We ran PBEsol+DMFT on an As_V center in B2 RuV (sublattice concentration 1/16) and found that its largest long-lived d-shell local moment in the paramagnetic state is 0.770 μB and its maximum instantaneous local moment of a d shell is 1.975 μB.

When a Zr_Au center in B11 AuTi (6.25% Zr-doped) is calculated with HSE06, the electronic DOS in a window of about ±0.4 eV centered on the Fermi energy is 0.459 states/eV per atom.

We ran HSE06 on a (100) slab of orthorhombic CsCaBr₃ (caesium calcium bromide) (space group Cmcm) (film thickness 6.4 Å) and found that its ionisation energy is 5.6 eV.

When orthorhombic FeGe₂MnY (space group F222) is calculated with SevenNet-0 (machine-learned potential), the mean atomic volume is 17 Å³/atom.

We ran HSE06 on a V_Ga (q = 0) center (7-fold site) in triclinic CaGa₁₁Pd (space group P-1) (supercell size: 26 atoms) and found that its electronic DOS in a window of about ±0.4 eV centered on the Fermi energy is 0.307 states/eV per atom.

When orthorhombic Cu₅Rh₃ (space group Cmmm) is calculated with rMS-RPBEl (remark: doubtful), the magnetic moment is 0.2 μB per atom.

When monoclinic AgF₄Pd (space group C2/m) is calculated with PBEsol, the Debye temperature ΘD from the average sound velocity is 209.8 K.

When an As_Se center in orthorhombic ordered Mg₀.₅Cd₀.₅S₀.₅Se₀.₅ (space group Pmc2₁) (sublattice concentration 1/8) is calculated with HSE06, the calculated largest spacing between adjacent energy levels near the Fermi level is 1.260 eV, the calculated energy gap between occupied and unoccupied states is 1.260 eV, the net spin magnetization integrated over the cell is 1 μB and the maximum spin magnetic moment on a single atom is 0.457 μB.

When a (001) slab of monoclinic Au₅In₂ (space group C2/c) (film thickness 3.8 Å) is calculated with r2SCAN, the work function is 3.8 eV.

We ran r2SCAN on hexagonal Ag₃Sn (space group P6₃/mmc) and found that its electronic DOS in a window of about ±0.4 eV centered on the Fermi energy is 0.253 states/eV per atom.

We ran HSE06 on a (11-20) slab of hexagonal BTeZr₂ (space group P6₃/mmc) (film thickness 7.2 Å) and found that its electronic DOS in a window of about ±0.2 eV centered on the Fermi energy is 0.393 states/eV per atom.

We ran HSE06 on the (100) surface of SnGe4Si (space group I-4m2) (6.1 Å film, hydrogen-capped) and found that its CBM depth below vacuum is 3.0 eV.